DFT results

The neutral magnesium vacancy in MgZnSi2N4 (Pc) (32-atom supercell, elemental reference states) was studied in r2SCAN+D3(BJ)-ATM, where its formation energy equals 6.8 eV. The neutral aluminum vacancy (12-fold site) in LuThAl6 (P-6m2) (24-atom supercell, elemental reference states) was studied in PET-MAD-S 1.6 (machine-learned potential), where its formation energy equals 1.4 eV. Within GGA-PBEsol, the neutral tin self-interstitial in TiSn3S8 (R-3m) (24-atom supercell, elemental reference states) is found to have a formation energy of -0.8 eV. A neutral Zn vacancy in C15 MgZn2 (Fd-3m) (24-atom cell, Mg-rich) was studied in GGA-PBE, where its formation energy equals 0.3 eV. Within GGA-PBE, the neutral arsenic vacancy (next to 4 Ga) in Ga2AlAs3 (I-4m2) (in-plane strain: +1% biaxial, plane: (001), cell size: 30 atoms, μ_i = μ_i(pure element)) is found to have a formation energy of 3.3 eV. Within GGA-PBEsol, the neutral thorium vacancy (next to 4 Ge and 3 Si) in ordered ThSi0.5Ge0.5 (Pmc2_1) (32-atom supercell, elemental reference states) is found to have a formation energy of 3.5 eV. Within r²SCAN, a neutral phosphorus-on-arsenic antisite (site 2 of 3) in GaAl5P3As3 (P3m1) (48-atom supercell, elemental reference states) is found to have a formation energy of -0.2 eV. Within GGA-PBEsol, a neutral N vacancy (site 2 of 4) in InAl3N4 (P3m1) (32-atom cell, from the pure elements) is found to have a formation energy of 4.5 eV. Within vdW-DF-cx, the neutral silicon vacancy (site 1 of 3) in Sn2CSi5 (Cmm2) (32-atom supercell, elemental reference states) (remark: doubtful: it includes the strain energy of another functional's geometry) is found to have a formation energy of 0.6 eV. A neutral sodium-on-niobium antisite (site 2 of 2) in NaLiNb2O6 (R3) (40-atom supercell, elemental reference states) was studied in GGA-PBE (remark: doubtful: it includes the strain energy of another functional's geometry), where its formation energy equals 12.5 eV. Within PET-OMAD-S (machine-learned potential), the neutral tin self-interstitial in ordered Ge0.75Sn0.25 (P-4m2) (32-atom simulation cell, Sn-rich chemical potentials) is found to have a formation energy of 2.5 eV. A neutral aluminum-on-indium antisite (site 2 of 2) in InAl2Sb3 (P1) (24-atom supercell, elemental reference states) was studied in DFT-LDA (remark: doubtful: it includes the strain energy of another functional's geometry), where its formation energy equals 0.0 eV. Within LAK, a neutral copper interstitial defect in TaMoS4 (P-6m2) (24-atom supercell, elemental reference states) (remark: doubtful: it includes the strain energy of another functional's geometry) is found to have a formation energy of 0.3 eV. Within SevenNet-l3i5 (machine-learned potential), a neutral oxygen interstitial defect in wurtzite CdTe (P6_3mc) (36-atom simulation cell, Te-rich chemical potentials) is found to have a formation energy of -0.2 eV. The neutral tin self-interstitial in Sn2SiGe3 (P3m1) (24-atom supercell, elemental reference states) was studied in PET-OMat-S (machine-learned potential), where its formation energy equals 2.3 eV. Within PBE+D3, the neutral sulfur self-interstitial in ordered AlSe0.5S0.5 (P-6m2) (72-atom supercell, elemental reference states) (remark: doubtful: it includes the strain energy of another functional's geometry) is found to have a formation energy of -1.0 eV. The neutral mercury vacancy in ordered Mg0.5Hg0.5Se (Cm) (in-plane biaxial strain of +2%, (10-10) orientation (pseudocubic {211}), 36-atom simulation cell, elemental phases as reference) was studied in DFT-LDA, where its formation energy equals 2.5 eV. Within GGA-PBEsol, a neutral Ag-on-Se antisite in chalcopyrite AgInSe2 (I-42d) (32-atom cell, from the pure elements) (remark: doubtful) is found to have a formation energy of 2.4 eV. The neutral cadmium vacancy in cubic CdSe (F-43m) (32-atom simulation cell, Se-rich chemical potentials) was studied in MACE-MPA-0 (machine-learned potential), where its formation energy equals 0.7 eV. The neutral copper vacancy in CuCr2S4 (I4_1/amd) (28-atom supercell, elemental reference states) was studied in SevenNet-l3i5 (machine-learned potential), where its formation energy equals 1.3 eV. Within GGA-PBEsol, a neutral ruthenium-on-copper antisite in RuCuAl4 (I422) (24-atom supercell, elemental reference states) is found to have a formation energy of -0.2 eV. Within SevenNet-l3i5 (machine-learned potential), a neutral fluorine interstitial defect in NaI (Fm-3m) (32-atom simulation cell, Na-rich chemical potentials) is found to have a formation energy of -2.6 eV. Within SevenNet-0 (machine-learned potential), the neutral molybdenum vacancy (site 1 of 2) in ordered W0.5Mo0.5N (P3m1) (32-atom supercell, elemental reference states) is found to have a formation energy of 0.8 eV. Within PET-OMat-S (machine-learned potential), the neutral nitrogen vacancy (site 2 of 3) in ordered Hf0.6Zr0.4N (R-3m) (30-atom supercell, elemental reference states) is found to have a formation energy of 3.4 eV. Within PW91, a neutral Ga vacancy (site 3 of 6) in Ga3AlN4 (Cm) (32-atom cell, from the pure elements) (remark: doubtful: it includes the strain energy of another functional's geometry) is found to have a formation energy of 7.1 eV. Within rVV10, a neutral Ge-on-Se antisite in α-GeSe (Pnma) (32-atom cell, Se-rich) is found to have a formation energy of 2.6 eV. Within PET-OMat-S (machine-learned potential), the neutral tellurium vacancy (site 4 of 6) in a sheet of Bi2InSbTe6 (20-atom supercell, elemental reference states) is found to have a formation energy of 1.5 eV. Within PET-MAD-S 1.6 (machine-learned potential), the neutral germanium vacancy in ordered Sn0.5Ge0.5Se2 (I-4) (in-plane strain: +0.8% biaxial, plane: (001), cell size: 30 atoms, μ_i = μ_i(pure element)) is found to have a formation energy of 2.1 eV. Within PET-OMat-S+D3(BJ) (machine-learned potential), the neutral gallium self-interstitial in In3GaTe2Se2 (P3m1) (32-atom supercell, elemental reference states) is found to have a formation energy of 0.7 eV. Within GGA-PBE, a neutral hydrogen interstitial defect in YAlO3 (R32) (40-atom supercell, elemental reference states) (remark: doubtful: it includes the strain energy of another functional's geometry) is found to have a formation energy of 2.3 eV. A neutral Nb-on-Ir antisite in Nb3Ir (Pm-3n) (32-atom cell, Nb-rich) was studied in BLYP (remark: doubtful: it includes the strain energy of another functional's geometry), where its formation energy equals 0.5 eV. Within PET-OMAD-S (machine-learned potential), a neutral Nb vacancy (site 1 of 2) in TaNb4N5 (P-6m2) (40-atom cell, from the pure elements) is found to have a formation energy of 3.0 eV.